Relaxed structures from a DFT study of interstitial B at the prismatic ⟨a⟩ edge dislocation in Ti (P63/mmc)

They can include metastable forms and reference structures, such as a clean host or a free molecule. Learned potentials proposed many of the starting structures, and made any amorphous part.

The defect in the dipole's cell (BTi648), relaxed in PBEsol with the first 420 atoms held:
649
Lattice="39.0903 0 0 1.3669 30.2865 0 0 0 9.1859" pbc="T T T"
Ti 32.385 1.411 0.001
Ti 35.373 1.464 0.001
Ti 38.375 1.549 0.001
Ti 2.349 1.72 0.001
Ti 17.387 1.731 0.001
Ti 5.351 1.794 0.001
Ti 8.366 1.8 0.001
Ti 11.387 1.804 0.001
Ti 14.396 1.802 0.001
Ti 24.913 3.932 0.001
Ti 27.893 3.876 0.001
Ti 30.874 3.868 0.001
Ti 33.861 3.909 0.001
Ti 21.937 4.013 0.001
Ti 36.849 3.979 0.001
Ti 0.764 4.079 0.001
Ti 18.945 4.115 0.001
Ti 3.854 4.269 0.001
Ti 6.862 4.295 0.001
Ti 9.87 4.295 0.001
Ti 12.877 4.305 0.001
Ti 15.878 4.289 0.001
Ti 26.432 6.398 0.001
Ti 29.382 6.362 0.001
Ti 32.337 6.375 0.001
Ti 35.302 6.436 0.001
Ti 23.477 6.478 0.001
Ti 38.282 6.525 0.001
Ti 2.228 6.642 0.002
Ti 20.506 6.574 0.001
Ti 17.483 6.685 0.001
Ti 5.391 6.898 0.001
Ti 8.375 6.884 0.002
Ti 11.351 6.891 0.001
Ti 14.333 6.92 0.001
Ti 27.943 8.894 0.002
Ti 30.827 8.877 0.002
Ti 33.71 8.913 0.002
Ti 25.071 8.961 0.001
Ti 36.578 9 0.001
Ti 22.211 9.059 0.001
Ti 39.423 9.109 0.001
Ti 19.377 9.171 0.001
Ti 3.113 9.296 0.001
Ti 16.602 9.344 0.001
Ti 5.839 9.607 0.001
Ti 8.523 9.632 0
Ti 11.192 9.638 0.001
Ti 13.875 9.627 0
Ti 32.224 11.43 0.001
Ti 35.054 11.508 0.001
Ti 37.869 11.627 0.001
Ti 20.923 11.703 0.001
Ti 1.561 11.802 0.001
Ti 18.141 11.864 0.001
Ti 4.327 12.024 0.001
Ti 15.372 12.058 0
Ti 7.117 12.158 0
Ti 9.85 12.176 0
Ti 12.583 12.172 0
Ti 36.386 14.142 0.001
Ti 39.161 14.312 0.001
Ti 2.85 14.49 0
Ti 16.836 14.532 0
Ti 5.649 14.619 0
Ti 14.035 14.642 0
Ti 8.451 14.713 0
Ti 11.234 14.721 0
Ti 37.693 16.821 0.001
Ti 1.383 16.986 0.001
Ti 4.19 17.102 0
Ti 15.478 17.134 0
Ti 7.008 17.199 0
Ti 12.66 17.216 0
Ti 9.834 17.254 0
Ti 38.987 19.47 0.001
Ti 2.712 19.585 0
Ti 5.546 19.679 0
Ti 8.393 19.742 0
Ti 14.098 19.705 0
Ti 11.25 19.751 0
Ti 1.205 22.046 0.001
Ti 4.048 22.139 0
Ti 6.919 22.209 0
Ti 9.806 22.24 0
Ti 12.693 22.23 0
Ti 38.474 24.483 0.001
Ti 2.381 24.583 0.001
Ti 5.343 24.656 0.001
Ti 8.299 24.703 0.001
Ti 11.252 24.716 0.001
Ti 14.201 24.69 0
Ti 36.793 26.791 0.001
Ti 39.858 26.967 0.001
Ti 3.774 27.076 0.001
Ti 6.763 27.138 0.001
Ti 9.754 27.17 0.001
Ti 12.748 27.167 0.001
Ti 38.268 29.313 0.001
Ti 2.236 29.48 0.001
Ti 5.241 29.573 0.001
Ti 8.236 29.614 0.001
Ti 11.249 29.623 0.001
Ti 14.257 29.614 0.001
Ti 33.896 0.686 2.298
Ti 36.899 0.769 2.298
Ti 0.867 0.935 2.298
Ti 3.864 1.004 2.298
Ti 6.856 1.041 2.298
Ti 9.875 1.048 2.298
Ti 12.889 1.037 2.298
Ti 15.872 0.995 2.297
Ti 29.379 3.104 2.298
Ti 32.376 3.125 2.298
Ti 35.368 3.178 2.298
Ti 20.412 3.292 2.297
Ti 38.373 3.281 2.298
Ti 2.346 3.454 2.298
Ti 5.339 3.489 2.298
Ti 8.357 3.471 2.298
Ti 11.383 3.473 2.298
Ti 14.395 3.491 2.297
Ti 17.376 3.454 2.297
Ti 24.949 5.619 2.298
Ti 27.9 5.572 2.298
Ti 30.854 5.567 2.298
Ti 33.814 5.604 2.298
Ti 22 5.694 2.297
Ti 36.776 5.669 2.298
Ti 0.678 5.772 2.298
Ti 19.022 5.796 2.297
Ti 3.771 5.925 2.298
Ti 6.843 5.861 2.298
Ti 9.865 5.852 2.298
Ti 12.887 5.869 2.298
Ti 15.95 5.94 2.297
Ti 29.377 8.042 2.298
Ti 23.627 8.146 2.298
Ti 26.494 8.072 2.298
Ti 32.266 8.056 2.298
Ti 35.148 8.111 2.298
Ti 20.787 8.239 2.297
Ti 38.002 8.199 2.298
Ti 1.756 8.311 2.298
Ti 7.156 8.42 2.299
Ti 9.861 8.409 2.297
Ti 12.566 8.43 2.298
Ti 17.958 8.35 2.297
Ti 4.507 8.522 2.297
Ti 15.214 8.545 2.297
Ti 27.948 10.547 2.298
Ti 30.805 10.533 2.298
Ti 25.107 10.613 2.298
Ti 33.66 10.571 2.298
Ti 22.278 10.708 2.297
Ti 36.501 10.655 2.298
Ti 19.467 10.822 2.297
Ti 39.325 10.765 2.298
Ti 3.027 10.933 2.298
Ti 8.491 11.031 2.296
Ti 11.216 11.036 2.297
Ti 16.682 10.976 2.297
Ti 5.783 11.106 2.297
Ti 13.925 11.126 2.296
Ti 35.032 13.135 2.298
Ti 37.844 13.247 2.298
Ti 1.539 13.408 2.297
Ti 18.159 13.468 2.297
Ti 4.312 13.583 2.297
Ti 15.382 13.616 2.296
Ti 7.101 13.678 2.296
Ti 9.845 13.676 2.296
Ti 12.59 13.691 2.296
Ti 36.382 15.738 2.298
Ti 39.16 15.911 2.297
Ti 2.842 16.089 2.297
Ti 5.642 16.208 2.297
Ti 14.029 16.231 2.296
Ti 8.444 16.283 2.297
Ti 11.225 16.29 2.296
Ti 37.671 18.414 2.297
Ti 1.352 18.601 2.297
Ti 4.16 18.729 2.297
Ti 6.988 18.82 2.297
Ti 12.653 18.835 2.297
Ti 9.82 18.866 2.297
Ti 38.881 21.12 2.297
Ti 2.621 21.239 2.297
Ti 5.482 21.335 2.297
Ti 8.358 21.395 2.297
Ti 11.242 21.402 2.297
Ti 14.12 21.357 2.297
Ti 39.953 23.716 2.297
Ti 3.851 23.811 2.297
Ti 6.816 23.886 2.297
Ti 9.772 23.919 2.297
Ti 12.721 23.905 2.297
Ti 38.375 26.168 2.297
Ti 2.291 26.268 2.297
Ti 5.279 26.346 2.297
Ti 8.265 26.399 2.297
Ti 11.247 26.414 2.297
Ti 14.226 26.38 2.297
Ti 36.784 28.528 2.297
Ti 39.85 28.698 2.297
Ti 3.764 28.789 2.297
Ti 6.75 28.849 2.297
Ti 15.731 28.833 2.297
Ti 9.744 28.885 2.297
Ti 12.745 28.879 2.297
Ti 32.385 1.41 4.594
Ti 35.373 1.464 4.594
Ti 38.375 1.549 4.594
Ti 2.349 1.72 4.594
Ti 17.387 1.73 4.594
Ti 5.351 1.794 4.594
Ti 8.366 1.8 4.594
Ti 11.387 1.803 4.594
Ti 14.396 1.802 4.594
Ti 24.913 3.932 4.594
Ti 27.893 3.875 4.594
Ti 30.874 3.868 4.594
Ti 33.861 3.909 4.594
Ti 21.937 4.013 4.594
Ti 36.849 3.979 4.594
Ti 0.764 4.079 4.594
Ti 18.945 4.115 4.594
Ti 3.854 4.269 4.594
Ti 6.862 4.295 4.594
Ti 9.87 4.295 4.594
Ti 12.877 4.305 4.594
Ti 15.878 4.289 4.594
Ti 26.432 6.398 4.594
Ti 29.382 6.362 4.594
Ti 32.337 6.375 4.594
Ti 35.302 6.436 4.594
Ti 23.477 6.478 4.594
Ti 38.282 6.525 4.594
Ti 2.228 6.642 4.595
Ti 20.506 6.574 4.594
Ti 17.483 6.685 4.594
Ti 5.39 6.898 4.594
Ti 8.375 6.884 4.595
Ti 11.351 6.89 4.594
Ti 14.332 6.92 4.594
Ti 27.943 8.894 4.594
Ti 30.827 8.877 4.595
Ti 33.71 8.913 4.595
Ti 25.071 8.961 4.594
Ti 36.578 9 4.594
Ti 22.211 9.059 4.594
Ti 39.423 9.109 4.594
Ti 19.377 9.171 4.594
Ti 3.113 9.296 4.594
Ti 16.602 9.344 4.594
Ti 5.839 9.607 4.594
Ti 8.523 9.632 4.593
Ti 11.192 9.638 4.594
Ti 13.875 9.628 4.593
Ti 32.224 11.43 4.594
Ti 35.054 11.508 4.594
Ti 37.869 11.626 4.594
Ti 20.923 11.703 4.594
Ti 1.561 11.802 4.594
Ti 18.142 11.864 4.594
Ti 4.327 12.024 4.593
Ti 15.372 12.058 4.593
Ti 7.117 12.158 4.593
Ti 9.85 12.176 4.593
Ti 12.583 12.172 4.593
Ti 36.386 14.142 4.594
Ti 39.161 14.313 4.594
Ti 2.85 14.49 4.593
Ti 16.836 14.532 4.593
Ti 5.649 14.619 4.593
Ti 14.035 14.642 4.593
Ti 8.451 14.714 4.593
Ti 11.234 14.721 4.593
Ti 37.693 16.821 4.594
Ti 1.383 16.986 4.594
Ti 4.19 17.102 4.593
Ti 15.478 17.134 4.593
Ti 7.008 17.199 4.593
Ti 12.66 17.216 4.593
Ti 9.834 17.254 4.593
Ti 38.987 19.47 4.594
Ti 2.712 19.585 4.593
Ti 5.546 19.679 4.593
Ti 8.393 19.742 4.593
Ti 14.098 19.705 4.593
Ti 11.25 19.751 4.593
Ti 1.205 22.046 4.594
Ti 4.048 22.139 4.593
Ti 6.919 22.209 4.593
Ti 9.806 22.24 4.593
Ti 12.693 22.23 4.593
Ti 38.474 24.483 4.594
Ti 2.381 24.582 4.593
Ti 5.343 24.656 4.594
Ti 8.299 24.703 4.593
Ti 11.252 24.716 4.593
Ti 14.201 24.69 4.593
Ti 36.793 26.791 4.594
Ti 39.858 26.967 4.594
Ti 3.774 27.076 4.594
Ti 6.763 27.138 4.594
Ti 9.754 27.17 4.594
Ti 12.748 27.167 4.594
Ti 38.268 29.313 4.594
Ti 2.236 29.48 4.594
Ti 5.241 29.573 4.594
Ti 8.236 29.614 4.594
Ti 11.249 29.623 4.594
Ti 14.257 29.615 4.594
Ti 33.896 0.685 6.891
Ti 36.899 0.769 6.89
Ti 0.867 0.935 6.891
Ti 3.864 1.004 6.89
Ti 6.856 1.041 6.891
Ti 9.875 1.048 6.891
Ti 12.889 1.037 6.89
Ti 15.872 0.995 6.89
Ti 29.379 3.104 6.891
Ti 32.376 3.125 6.891
Ti 35.368 3.178 6.891
Ti 20.412 3.292 6.89
Ti 38.373 3.281 6.891
Ti 2.346 3.454 6.891
Ti 5.339 3.489 6.891
Ti 8.357 3.471 6.891
Ti 11.383 3.473 6.891
Ti 14.395 3.491 6.89
Ti 17.376 3.454 6.89
Ti 24.949 5.619 6.891
Ti 27.901 5.572 6.891
Ti 30.854 5.567 6.891
Ti 33.814 5.604 6.891
Ti 22 5.694 6.89
Ti 36.776 5.669 6.891
Ti 0.678 5.773 6.891
Ti 19.022 5.796 6.89
Ti 3.771 5.925 6.891
Ti 6.843 5.861 6.89
Ti 9.865 5.852 6.891
Ti 12.887 5.869 6.891
Ti 15.95 5.94 6.89
Ti 29.377 8.042 6.891
Ti 23.627 8.146 6.891
Ti 26.494 8.072 6.891
Ti 32.266 8.056 6.891
Ti 35.148 8.111 6.891
Ti 20.787 8.239 6.89
Ti 38.002 8.199 6.891
Ti 1.756 8.311 6.891
Ti 7.156 8.42 6.893
Ti 9.861 8.409 6.89
Ti 12.566 8.43 6.89
Ti 17.958 8.35 6.89
Ti 4.507 8.522 6.89
Ti 15.214 8.545 6.89
Ti 27.948 10.547 6.891
Ti 30.805 10.533 6.891
Ti 25.107 10.613 6.891
Ti 33.66 10.571 6.891
Ti 22.278 10.708 6.89
Ti 36.501 10.655 6.891
Ti 19.467 10.822 6.89
Ti 39.325 10.765 6.891
Ti 3.027 10.933 6.891
Ti 8.491 11.031 6.889
Ti 11.216 11.037 6.89
Ti 16.682 10.977 6.89
Ti 5.783 11.106 6.89
Ti 13.925 11.126 6.889
Ti 35.033 13.135 6.891
Ti 37.844 13.247 6.891
Ti 1.539 13.408 6.89
Ti 18.159 13.468 6.89
Ti 4.312 13.583 6.89
Ti 15.382 13.616 6.889
Ti 7.101 13.678 6.889
Ti 9.845 13.676 6.89
Ti 12.59 13.691 6.889
Ti 36.382 15.738 6.891
Ti 39.16 15.911 6.89
Ti 2.842 16.089 6.89
Ti 5.642 16.209 6.89
Ti 14.029 16.231 6.89
Ti 8.444 16.283 6.89
Ti 11.226 16.29 6.89
Ti 37.67 18.414 6.89
Ti 1.352 18.601 6.89
Ti 4.16 18.729 6.89
Ti 6.988 18.82 6.89
Ti 12.653 18.835 6.89
Ti 9.82 18.866 6.89
Ti 38.881 21.12 6.891
Ti 2.621 21.239 6.89
Ti 5.482 21.335 6.89
Ti 8.358 21.395 6.89
Ti 11.242 21.402 6.89
Ti 14.12 21.357 6.89
Ti 39.953 23.716 6.89
Ti 3.851 23.811 6.89
Ti 6.816 23.886 6.89
Ti 9.772 23.919 6.89
Ti 12.721 23.905 6.89
Ti 38.375 26.168 6.89
Ti 2.291 26.268 6.89
Ti 5.279 26.346 6.89
Ti 8.265 26.399 6.89
Ti 11.247 26.414 6.89
Ti 14.226 26.38 6.89
Ti 36.784 28.528 6.89
Ti 39.85 28.698 6.89
Ti 3.764 28.789 6.89
Ti 6.75 28.849 6.89
Ti 15.731 28.832 6.89
Ti 9.744 28.885 6.89
Ti 12.745 28.879 6.89
Ti 26.393 1.409 0.005
Ti 29.389 1.385 0.001
Ti 23.413 1.476 0.007
Ti 20.426 1.571 0.006
Ti 29.389 11.417 -0.001
Ti 22.391 14.198 0.001
Ti 19.625 14.387 0.003
Ti 21.093 16.907 0.006
Ti 18.291 17.037 0.008
Ti 22.592 19.4 0.034
Ti 19.772 19.531 0.025
Ti 16.938 19.629 0.005
Ti 21.27 22.006 0.013
Ti 18.423 22.098 0.009
Ti 15.567 22.179 0.005
Ti 23.12 24.419 0.03
Ti 20.113 24.548 0.028
Ti 17.149 24.633 0.009
Ti 27.763 26.746 0.013
Ti 24.751 26.78 0.036
Ti 21.714 26.934 0.02
Ti 15.734 27.129 0.004
Ti 18.719 27.054 0.009
Ti 26.251 29.236 0.025
Ti 29.262 29.218 0.002
Ti 23.268 29.318 0.013
Ti 20.239 29.472 0.013
Ti 17.246 29.569 0.003
Ti 26.218 24.276 0.146
Ti 24.155 21.916 0.162
B 26.247 22.329 1.804
Ti 27.952 20.726 2.14
Ti 24.873 0.691 2.303
Ti 27.881 0.661 2.3
Ti 30.904 0.667 2.294
Ti 21.878 0.767 2.307
Ti 18.853 0.921 2.302
Ti 26.385 3.129 2.297
Ti 23.4 3.188 2.299
Ti 29.38 13.031 2.291
Ti 26.554 13.087 2.292
Ti 32.209 13.059 2.292
Ti 23.738 13.18 2.296
Ti 20.931 13.3 2.298
Ti 25.178 15.648 2.298
Ti 27.979 15.576 2.283
Ti 30.767 15.556 2.287
Ti 33.574 15.629 2.293
Ti 22.375 15.768 2.301
Ti 19.61 15.985 2.301
Ti 16.831 16.13 2.297
Ti 26.613 18.112 2.284
Ti 29.364 18.111 2.294
Ti 32.102 18.106 2.28
Ti 23.834 18.166 2.3
Ti 34.899 18.212 2.287
Ti 21.072 18.487 2.311
Ti 18.29 18.657 2.302
Ti 15.48 18.76 2.297
Ti 25.166 20.519 2.334
Ti 33.374 20.638 2.272
Ti 30.67 20.652 2.256
Ti 36.109 20.919 2.287
Ti 22.543 21.049 2.315
Ti 19.81 21.189 2.306
Ti 16.979 21.279 2.304
Ti 30.852 23.414 2.279
Ti 33.787 23.354 2.288
Ti 27.999 23.55 2.311
Ti 36.926 23.598 2.29
Ti 21.614 23.667 2.337
Ti 18.617 23.762 2.313
Ti 15.666 23.85 2.301
Ti 29.341 26.04 2.284
Ti 32.31 25.993 2.283
Ti 35.292 25.98 2.289
Ti 23.154 26.122 2.336
Ti 26.242 26.079 2.334
Ti 20.173 26.237 2.321
Ti 17.204 26.314 2.306
Ti 24.708 28.529 2.322
Ti 27.757 28.493 2.3
Ti 30.793 28.501 2.293
Ti 33.797 28.478 2.293
Ti 21.697 28.666 2.316
Ti 18.703 28.763 2.306
Ti 24.595 23.603 2.456
Ti 26.618 21.899 4.243
Ti 27.981 19.329 4.492
Ti 29.353 21.897 4.503
Ti 32.068 21.858 4.524
Ti 26.392 1.415 4.596
Ti 29.392 1.386 4.595
Ti 23.413 1.477 4.6
Ti 20.425 1.573 4.6
Ti 29.389 11.416 4.592
Ti 26.56 11.47 4.594
Ti 23.732 11.563 4.596
Ti 27.998 14.006 4.586
Ti 30.784 13.981 4.584
Ti 33.584 14.036 4.589
Ti 25.197 14.073 4.594
Ti 22.391 14.195 4.599
Ti 19.623 14.385 4.598
Ti 26.645 16.607 4.586
Ti 29.377 16.594 4.576
Ti 32.125 16.583 4.578
Ti 23.834 16.684 4.607
Ti 34.921 16.656 4.586
Ti 21.083 16.897 4.608
Ti 18.288 17.035 4.597
Ti 25.282 19.129 4.629
Ti 33.451 19.146 4.57
Ti 30.737 19.25 4.551
Ti 36.204 19.303 4.588
Ti 22.567 19.4 4.601
Ti 19.75 19.525 4.595
Ti 16.93 19.624 4.601
Ti 34.72 21.731 4.572
Ti 37.461 21.932 4.587
Ti 21.229 21.98 4.625
Ti 18.414 22.093 4.615
Ti 15.564 22.178 4.597
Ti 35.386 24.334 4.586
Ti 32.354 24.422 4.581
Ti 20.098 24.549 4.613
Ti 29.358 24.453 4.597
Ti 17.146 24.633 4.605
Ti 24.741 26.785 4.624
Ti 27.758 26.796 4.597
Ti 30.827 26.829 4.585
Ti 33.831 26.788 4.587
Ti 21.712 26.948 4.626
Ti 15.732 27.129 4.596
Ti 18.712 27.06 4.611
Ti 26.258 29.249 4.596
Ti 29.262 29.222 4.603
Ti 32.299 29.244 4.59
Ti 23.264 29.326 4.62
Ti 35.287 29.261 4.593
Ti 20.238 29.474 4.604
Ti 17.244 29.571 4.598
Ti 23.975 21.842 4.656
Ti 26.285 24.419 4.663
Ti 23.081 24.454 4.687
Ti 29.38 18.097 6.846
Ti 28.075 20.619 6.801
Ti 30.734 20.633 6.835
Ti 25.359 20.764 6.81
Ti 24.873 0.674 6.899
Ti 27.875 0.66 6.893
Ti 30.9 0.664 6.89
Ti 21.882 0.769 6.902
Ti 18.856 0.918 6.896
Ti 26.382 3.126 6.893
Ti 23.404 3.186 6.893
Ti 29.38 13.031 6.883
Ti 26.554 13.092 6.886
Ti 32.21 13.057 6.887
Ti 23.738 13.194 6.89
Ti 20.931 13.307 6.891
Ti 27.985 15.58 6.884
Ti 30.772 15.551 6.874
Ti 33.577 15.626 6.88
Ti 25.188 15.683 6.877
Ti 22.38 15.796 6.898
Ti 19.608 15.993 6.897
Ti 16.834 16.136 6.892
Ti 32.113 18.1 6.864
Ti 26.654 18.154 6.869
Ti 34.901 18.207 6.878
Ti 23.834 18.275 6.896
Ti 21.096 18.533 6.905
Ti 18.31 18.658 6.901
Ti 15.484 18.757 6.893
Ti 33.4 20.631 6.857
Ti 36.111 20.928 6.879
Ti 22.673 21.052 6.944
Ti 19.836 21.161 6.912
Ti 16.981 21.278 6.899
Ti 33.777 23.345 6.881
Ti 27.822 23.421 6.893
Ti 30.814 23.389 6.866
Ti 21.602 23.649 6.92
Ti 36.93 23.6 6.884
Ti 15.67 23.846 6.895
Ti 18.632 23.764 6.908
Ti 26.255 25.968 6.943
Ti 29.283 26.019 6.866
Ti 32.294 25.973 6.876
Ti 35.29 25.978 6.883
Ti 23.201 26.115 6.93
Ti 20.189 26.218 6.908
Ti 17.2 26.314 6.899
Ti 24.741 28.511 6.914
Ti 27.732 28.472 6.908
Ti 30.783 28.496 6.885
Ti 33.788 28.474 6.883
Ti 21.696 28.663 6.912
Ti 18.71 28.764 6.9
Ti 24.751 23.489 6.97
Ti 26.786 21.725 8.94
Ti 25.311 19.197 9.145
Ti 28.055 19.15 9.131
Ti 29.422 21.856 9.055
Ti 32.085 21.855 9.131
Ti 29.358 24.444 9.139
Ti 26.558 11.47 9.185
Ti 23.732 11.564 9.184
Ti 28.001 13.999 9.179
Ti 30.783 13.982 9.179
Ti 33.586 14.037 9.183
Ti 25.197 14.082 9.177
Ti 26.63 16.604 9.173
Ti 29.401 16.595 9.174
Ti 32.139 16.573 9.173
Ti 23.851 16.692 9.175
Ti 34.923 16.653 9.181
Ti 33.456 19.143 9.167
Ti 30.752 19.224 9.156
Ti 36.206 19.3 9.178
Ti 34.722 21.728 9.176
Ti 37.461 21.932 9.182
Ti 35.382 24.332 9.176
Ti 32.353 24.422 9.173
Ti 30.811 26.821 9.161
Ti 33.826 26.79 9.174
Ti 32.297 29.238 9.181
Ti 35.285 29.26 9.184
